Calculated properties

| Crystal | Symmetry | Case | Method | Remark | Result |
|---|---|---|---|---|---|
| Br₃Cs₅I₂ | C2/m, No. 12 | neutral Iᵢ center, 30-atom supercell, elemental reference states | hybrid DFT (HSE06) | doubtful: it includes the strain energy of another functional's geometry | defect formation energy 0.7 eV |
| InSe | - | (001) film, about 9 Å thick | rMS-RPBEl | - | N(E) within ~0.2 eV of E_F 0.340 states/eV per atom |
| CuGe₂La₂Ni | P6̄m2, No. 187 | Zr_{La} center, 1 of 8 replaced | DFT (PBEsol) | - | N(E) within ~0.4 eV of E_F 0.725 states/eV per atom |
| Fe2IrZn | Cmmm | neutral Zn vacancy, 32-atom cell | DFT (r2SCAN) | doubtful: it relaxed to a cell whose proportions differ from the given one's by over 8% | N(E) within ~0.4 eV of E_F 0.556 states/eV per atom; spin polarization P close to the Fermi level -29.71 %; net spin magnetic moment per cell 52.62 Bohr magnetons; maximum local spin moment 3.155 Bohr magnetons |